First-principles data

Crystal; Case; Functional; Remark; Ionisation energy (face with the higher vacuum level) [eV]; Ionisation energy (face with the lower vacuum level) [eV]; Electron affinity (face with the higher vacuum level) [eV]; Electron affinity (face with the lower vacuum level) [eV]; Calculated band gap (counting any surface states) [eV]
isolated slab with 8 metal-atom layers built from bulk non-polar Pbcn Hf0.5Zr0.5O2 in the (011) orientation; indexed with a = 4.9 Å, b = 5.7 Å, c = 5.2 Å, alternating Hf/Zr layers, coverage of 2 H2O per 38 Å² surface cell on each side; one-shot HSE06 on r²SCAN+rVV10 orbitals and geometries; "not checked against measurements; it may have no barrier to the lower form; sensitive to the arrangement of H; only metastable; the k-mesh can miss a band edge"; 7.97; 7.85; 1.54; 1.42; 6.43